{"formula": "hydrogen-passivated silicon (110) surface outside the reaction site", "case": "reaction PH3(g) → PH2* + H* (dissociative adsorption) at two bonded surface atoms (bare Si and bare Si), 1.25 nm² cell", "xc": "HSE06-D3(BJ)//r2SCAN+rVV10", "remark": "not checked against measurements", "adsorption energy before reaction (negative if bound) [eV]": -1.24, "reaction energy relative to the separated reactants [eV]": -2.51}
{"formula": "alpha-cristobalite SiO₂ (101) surface, single silanol coverage 4.9 /nm²", "case": "reaction O-SiMe3* + AlMe3 → O-AlMe2* + SiMe4 (inhibitor's displacement; following O-H* + SiMe3(NMe2) → O-SiMe3* + HNMe2; the grafted Si is bonded to one O of the surface), 1.63 nm² cell", "xc": "ωB97M-V//r2SCAN+rVV10", "remark": "not checked against measurements", "adsorption energy before reaction (negative if bound) [eV]": -1.18, "reaction energy from separated reactants to separated products [eV]": -0.90, "ΔE_rxn from the separated reactants to the separated products, at the most favourable site found [eV]": -1.07, "energy of the adsorbed products relative to the separated reactants, before desorption [eV]": -1.35, "desorption energy of the gaseous product [eV]": 0.45}
{"formula": "CaF₂(111)", "case": "ligand transfer F* + BCl3 → Cl* + BFCl2, which hands Cl to a top Ca atom (originally bonded to 7 F), 1.52 nm² cell", "xc": "RPBE//r2SCAN+rVV10", "remark": "not checked against measurements", "adsorption energy before reaction (negative if bound) [eV]": -0.15, "reaction energy from the separated reactants to the separated products [eV]": -0.53, "ΔE from separated reactants to adsorbed products, prior to desorption [eV]": -0.30, "product desorption energy [eV]": -0.23}
{"formula": "a-InGaZnO₄ with 6.9 OH/nm²", "case": "reaction O-ZrCl3* + H2O → O-ZrCl2(OH)* + HCl (co-reactant's ligand exchange; following O-H* + ZrCl4 → O-ZrCl3* + HCl; the grafted Zr is bonded to one O and one OH of the surface), 1.16 nm² cell", "xc": "RPBE//r2SCAN+rVV10", "remark": "not checked against measurements; one patch of a glass that a learned potential made; the reference surface relaxed to a lower form", "adsorption energy before reaction (negative if bound) [eV]": -0.60, "ΔE_rxn from the separated reactants to the separated products, at the most favourable site found [eV]": 0.09}
{"formula": "Si0.5Ge0.5(100)-(2×1), with one H on each dimer atom", "case": "etch step (*Ge)(*GeH)(*Si)SiH + H2O(g) → (*Ge)(*Si)SiH(OH) + *GeH2 (H2O breaking the Si-Ge dimer bond), at a site where one Si atom starts bonded to H at 1.49, Si at 2.36, Ge at 2.40, Ge at 2.45 Å, 1.22 nm² cell", "xc": "r2SCAN+rVV10", "remark": "not checked against measurements; one random arrangement of the alloy", "adsorption energy before reaction (negative if bound) [eV]": -0.19, "reaction energy from the separated reactants to the product [eV]": -0.73, "energy of reaction at the most stable site found, referenced to the separated reactants [eV]": -0.79}
{"formula": "bare Ge(001)-2×1 surface", "case": "reaction GeCl4(g) → GeCl3* + Cl* (dissociative adsorption; the two halves go to facing atoms of two dimer rows) at whichever two nearby dimer atoms give the lowest path (bare Ge and bare Ge), 2.56 nm² cell", "xc": "r2SCAN+rVV10", "remark": "not checked against measurements", "adsorption energy before reaction (negative if bound) [eV]": -0.46, "reaction energy relative to the separated reactants [eV]": -2.07, "reaction energy for the lowest-energy site found, from separated reactants to product [eV]": -2.46}
{"formula": "clean GaAs(001) with the β2(2×4) reconstruction", "case": "reaction AsH2C(CH3)3(g) → AsHC(CH3)3* + H* (dissociative adsorption; AsHC(CH3)3 goes to the Ga atom and H to the As atom) at a threefold atom at the trench's edge and the dimer atom that it bears (bare Ga and bare As), 2.55 nm² cell", "xc": "RPBE//r2SCAN+rVV10", "remark": "not checked against measurements", "adsorption energy before reaction (negative if bound) [eV]": -0.10, "reaction energy relative to the separated reactants [eV]": 0.19}
{"formula": "hydroxylated monoclinic ZrO₂(001) with 7.5×10¹⁴ cm⁻² bridging OH groups", "case": "reaction O-H* + SiMe3(NMe2) → O-SiMe3* + HNMe2 (first ligand exchange), 1.07 nm² cell", "xc": "r2SCAN+rVV10", "remark": "not checked against measurements", "adsorption energy before reaction (negative if bound) [eV]": -0.95, "reaction energy from separated reactants to separated products [eV]": -1.06, "energy of the adsorbed products relative to the separated reactants, before desorption [eV]": -1.49, "desorption energy of the gaseous product [eV]": 0.43}
{"formula": "amorphous HfOF₂ model", "case": "ligand transfer F* + Hhfac → hfac* + HF, which hands hfac to a top Hf atom (originally bonded to 6 F), 1.39 nm² cell", "xc": "r2SCAN+rVV10", "remark": "not checked against measurements; one site of one small amorphous model", "adsorption energy before reaction (negative if bound) [eV]": -1.85, "reaction energy from the separated reactants to the separated products [eV]": -0.13, "ΔE from separated reactants to adsorbed products, prior to desorption [eV]": -0.78, "product desorption energy [eV]": 0.65, "ΔEr between separated reactants and separated products, surface in its lowest-lying structure found [eV]": -0.31}
{"formula": "MgCl2(10-14)", "case": "ligand transfer Cl* + Sn(acac)2 → acac* + SnCl(acac), which hands acac to a top Mg atom (originally bonded to 5 Cl), 1.56 nm² cell", "xc": "r2SCAN+rVV10", "remark": "not checked against measurements", "adsorption energy before reaction (negative if bound) [eV]": -1.70, "reaction energy from the separated reactants to the separated products [eV]": -0.60, "ΔE from separated reactants to adsorbed products, prior to desorption [eV]": -1.09, "product desorption energy [eV]": 0.49}
{"formula": "bare Pd(111)", "case": "etch step CH3Cl(g) → CH3 (on 1 Pd) + Cl (on 3 Pd) (CH3Cl breaking its C-Cl bond), 1.05 nm² cell", "xc": "RPBE//r2SCAN+rVV10", "remark": "not checked against measurements; its electronic state is in doubt", "adsorption energy before reaction (negative if bound) [eV]": 0.15, "reaction energy from the separated reactants to the product [eV]": -0.29}
{"formula": "hydrogen-covered GaN(0001̄)", "case": "reaction SiH4(g) + H* → SiH3* + H2(g) (exchange with a surface group; the molecule's H atom bonds to the surface group's H atom, and the rest of the molecule stays on the surface) at a surface N atom, H on three top atoms in four, 1.05 nm² cell", "xc": "rev-vdW-DF2//r2SCAN+rVV10", "remark": "not checked against measurements", "adsorption energy before reaction (negative if bound) [eV]": -0.33, "reaction energy from separated reactants to separated products [eV]": -0.26, "energy of the adsorbed products relative to the separated reactants, before desorption [eV]": -0.36, "desorption energy of the gaseous product [eV]": 0.10}
{"formula": "clean Si0.75Ge0.25(001)-2×1", "case": "reaction PH3(g) → PH2* + H* (dissociative adsorption) at the two atoms of one dimer (bare Si and bare Si), 2.41 nm² cell", "xc": "rev-vdW-DF2//r2SCAN+rVV10", "remark": "not checked against measurements; one random arrangement of the alloy", "adsorption energy before reaction (negative if bound) [eV]": -1.23, "reaction energy relative to the separated reactants [eV]": -2.08}
{"formula": "clean ruthenium (0001) surface", "case": "reaction WF6 → WF5* + F* (dissociative adsorption), 1.01 nm² cell", "xc": "rev-vdW-DF2//r2SCAN+rVV10", "remark": "not checked against measurements", "adsorption energy before reaction (negative if bound) [eV]": -0.62, "reaction energy relative to the separated reactants [eV]": -0.77, "reaction energy for the lowest-energy site found, from separated reactants to product [eV]": -0.90}
{"formula": "bare anatase TiO2(101)", "case": "etch step *Ti + *OH + HBr(g) → *Ti-Br + H2O(g) (HBr turning OH into H2O; once the site has reacted with 1 HBr), 1.16 nm² cell", "xc": "HSE06-D3(BJ)//r2SCAN+rVV10", "remark": "not checked against measurements", "reactant adsorption energy (negative if bound) [eV]": -0.80, "reaction energy from separated reactants to separated products [eV]": -0.11, "reaction energy before product desorption (relative to isolated reactants) [eV]": -0.82, "desorption energy of the gas-phase product [eV]": 0.71}
{"formula": "HfO₂(1̄11) (monoclinic, fluorinated surface, 18.3 F/nm²)", "case": "ligand transfer F* + AlCl(CH3)2 → Cl* + AlF(CH3)2, which hands Cl to a top Hf atom (originally bonded to 5 F and 3 O; already with 2 Cl in place of as many F; already 2.8 Å from its original site), 1.31 nm² cell", "xc": "r2SCAN+rVV10", "remark": "not checked against measurements; the starting surface has a lower form; the surface is metastable, as it has a lower form", "adsorption energy before reaction (negative if bound) [eV]": -1.34, "reaction energy from the separated reactants to the separated products [eV]": -0.04, "ΔE from separated reactants to adsorbed products, prior to desorption [eV]": -1.73, "product desorption energy [eV]": 1.69}
{"formula": "hydroxylated (010) surface of β-Ga₂O₃ with terminal and bridging OH densities of 5.8 and 5.8 nm⁻², respectively", "case": "reaction O-H* + GaEt3 → O-GaEt2* + C2H6 (first ligand exchange), 1.37 nm² cell", "xc": "RPBE//r2SCAN+rVV10", "remark": "not checked against measurements", "adsorption energy before reaction (negative if bound) [eV]": 0.51, "reaction energy from separated reactants to separated products [eV]": -0.72, "ΔE_rxn from the separated reactants to the separated products, at the most favourable site found [eV]": -0.78, "energy of the adsorbed products relative to the separated reactants, before desorption [eV]": -0.42, "desorption energy of the gaseous product [eV]": -0.31}
{"formula": "H-covered diamond(111)", "case": "reaction H(g) + H* → H2(g) (abstraction by a radical) at a surface C atom, 0.88 nm² cell", "xc": "HSE06-D3(BJ)//r2SCAN+rVV10", "remark": "not checked against measurements", "adsorption energy before reaction (negative if bound) [eV]": 0.01, "reaction energy from separated reactants to separated products [eV]": -0.07, "energy of the adsorbed products relative to the separated reactants, before desorption [eV]": -0.15, "desorption energy of the gaseous product [eV]": 0.08}
{"formula": "clean (110) surface of InP", "case": "reaction Zn(CH3)2(g) → ZnCH3* + CH3* (dissociative adsorption; ZnCH3 goes to the P atom and CH3 to the In atom) at two bonded surface atoms (bare In and bare P), 1.47 nm² cell", "xc": "rev-vdW-DF2//r2SCAN+rVV10", "remark": "not checked against measurements", "adsorption energy before reaction (negative if bound) [eV]": -0.62, "reaction energy relative to the separated reactants [eV]": -1.08}
{"formula": "otherwise H-covered 4H-SiC(0001) with bilayer steps", "case": "reaction SiH3Cl(g) → SiH3* + Cl* (dissociative adsorption; SiH3 goes to the C atom and Cl to the Si atom) at an atom of a step's edge and a top atom bonded to it (bare C and bare Si), 2.62 nm² cell", "xc": "RPBE//r2SCAN+rVV10", "remark": "not checked against measurements", "adsorption energy before reaction (negative if bound) [eV]": 0.02, "reaction energy relative to the separated reactants [eV]": -1.71}
{"formula": "NH₂/NH-terminated β-Si₃N₄(0001) (6.0 and 6.0 nm⁻², respectively)", "case": "etch step (*N)Si(OH)3 + HCOOH(g) → *NH + Si(OCHO)(OH)3(g) (HCOOH breaking the last Si-N back bond; once the site has reacted with 2 H2O), 1.50 nm² cell", "xc": "HSE06-D3(BJ)//r2SCAN+rVV10", "remark": "not checked against measurements", "adsorption energy before reaction (negative if bound) [eV]": -0.89, "reaction energy from the separated reactants to the separated products [eV]": 0.12, "ΔE from separated reactants to adsorbed products, prior to desorption [eV]": -1.14, "product desorption energy [eV]": 1.26}
{"formula": "bare rhodium (111) facet", "case": "etch step SF6(g) → 3 F (each on 1 Rh) + SF3 (near the surface, with no covalent bond to it), where the SF3 is held as a cation (SF6 breaking its S-F bond), 0.99 nm² cell", "xc": "r2SCAN+rVV10", "remark": "not checked against measurements; r2SCAN+rVV10's magnetism here may be an artefact", "adsorption energy before reaction (negative if bound) [eV]": -0.33, "reaction energy from the separated reactants to the product [eV]": -1.74}
{"formula": "bare WC(0001), ending in W", "case": "etch step SF6(g) → 3 F (each on 1 W) + SF3 (near the surface, with no covalent bond to it), where the SF3 is held as a cation (SF6 breaking its S-F bond), 0.88 nm² cell", "xc": "rev-vdW-DF2//r2SCAN+rVV10", "remark": "not checked against measurements", "adsorption energy before reaction (negative if bound) [eV]": -0.20, "reaction energy from the separated reactants to the product [eV]": -4.17}